Calculated properties

## HgZr5Sb3 (space group P63/mcm)
r²SCAN results
exothermicity of the H2 uptake reaction: 0.98 eV per molecule
H2 mass uptake (step 1): 0.39 %